Compound; Symmetry; Case; Method; Remark; Result
HfAsP; P4/nmm; Zr substituting for Hf, 1 in 8; DFT-r2SCAN; -; density of states within about 0.4 eV of the Fermi energy 0.299 states/eV per atom
Ti4WCo3; P4/mmm; Hf replacing Ti (next to 4 Co, 6 Ti and 4 W), substituted fraction x = 1/16; DFT-HSE06; -; density of states within about 0.4 eV of the Fermi energy 0.646 states/eV per atom
ZrTiGeSi3; C222_1; neutral Si-site vacancy (14-fold site), 36-atom host supercell; DFT-PBEsol; -; density of states within about 0.4 eV of the Fermi energy 0.454 states/eV per atom
Pt7Ni5; P2/m; neutral Pt vacancy (next to 2 Ni and 10 Pt), 24-atom cell; DFT-r2SCAN; -; "density of states within about 0.4 eV of the Fermi energy 1.006 states/eV per atom; spin polarisation in the vicinity of the Fermi level -48.61 %; total spin moment m_s of the cell 13.29 Bohr magnetons; maximum site-projected spin moment 1.081 Bohr magnetons"
NbCoC2; P4/mmm; -; DFT-r2SCAN; -; "density of states within about 0.4 eV of the Fermi energy 0.431 states/eV per atom; isotropic shear modulus μ (Hill approximation) 150.8 GPa; Hill-averaged Young's modulus 385.6 GPa; mixing energy relative to NbC and CoC in the Fm-3m structure 147.7 meV atom⁻¹; Voigt-Reuss-Hill Poisson ratio ν_VRH 0.278; v_L (polycrystal) 8.187 km s⁻¹"
Sc9In3N2; P-3m1; Bi replacing In (site 2 of 2), substituted fraction x = 1/6; DFT (LDA); -; density of states within about 0.4 eV of the Fermi energy 0.855 states/eV per atom
Ti4MoC5; R-3m; Zr replacing Ti (site 1 of 2), doped with 8.33% zirconium; OFR2; doubtful: the cell may not be fully relaxed; density of states within about 0.4 eV of the Fermi energy 0.267 states/eV per atom
beta-Mn-type Mo3Al2C; -; O replacing C, substituted fraction x = 1/4; DFT-PBEsol; -; density of states within about 0.4 eV of the Fermi energy 0.682 states/eV per atom
TaMoRu5Co; I4mm; -; DFT-r2SCAN; -; "density of states within about 0.4 eV of the Fermi energy 0.978 states/eV per atom; mixing energy relative to Ta2Ru5Co and Mo2Ru5Co in the P4/mmm structure -3.633 meV atom⁻¹"
Ti2Mo8Ge3Si3; P1; -; r2SCAN+SOC; -; density of states within about 0.4 eV of the Fermi energy 0.552 states/eV per atom
Al4NPAs2; Pmm2; neutral Al interstitial, 32-atom cell; DFT-r2SCAN; -; density of states within about 0.4 eV of the Fermi energy 0.123 states/eV per atom
Au7AgIn2Sn2; C2/m; Bi replacing Sn, substituted fraction x = 1/4; SG4; doubtful; density of states within about 0.4 eV of the Fermi energy 0.355 states/eV per atom
Mo2VSe6; Cm; -; BEEF-vdW; -; "density of states within about 0.4 eV of the Fermi energy 0.376 states/eV per atom; spin polarisation in the vicinity of the Fermi level -10.57 %; maximum site-projected spin moment 0.535 Bohr magnetons"
CuTeSe; P2_13; -; DFT-r2SCAN; -; density of states within about 0.4 eV of the Fermi energy 0.616 states/eV per atom
Sc4Ru7Ge6; Im-3m; Bi replacing Ge, substituted fraction x = 1/12; vdW-DF3-opt1; -; density of states within about 0.4 eV of the Fermi energy 0.757 states/eV per atom
Hf2NbC3; P-3m1; Ti replacing Nb, substituted fraction x = 1/4; DFT-r2SCAN; -; density of states within about 0.4 eV of the Fermi energy 0.218 states/eV per atom